Simulation summary

FeKPO4 (I-4); r2SCAN+rVV10; mass per unit volume: 3.09 g/cc; energy relative to the most stable decomposition products: 42 meV/atom; cohesive energy (E_coh): 5.15 eV atom⁻¹
NaNdTe2 (Fd-3m); PBE; heat of formation: -1.3 eV atom⁻¹
EuSrH4 (P21/m); r2SCAN+rVV10; total magnetic moment per atom: 1.2 Bohr magnetons per atom
Pd3ScY3La3 (P63mc); PBE; heat of formation: -0.5 eV atom⁻¹
K2PbF6 (P21/c); r2SCAN+rVV10; mass per unit volume: 4.33 g/cc; cohesive energy (E_coh): 3.78 eV atom⁻¹
FePO4 (Cmcm); r2SCAN; mass per unit volume: 3.86 g/cc; energy relative to the most stable decomposition products: 12 meV/atom; cohesive energy (E_coh): 5.34 eV atom⁻¹ [measured: density = 3.86 g/cm³ (ε, orthorhombic, CrVO4 type, 298 K, average of several determinations, X-ray crystal structure)]
Li5PSe (R3m); r2SCAN; calculated energy gap: 2.0 eV
VRh2Zn (I4/mmm); r2SCAN; total magnetic moment per atom: 0.0 Bohr magnetons per atom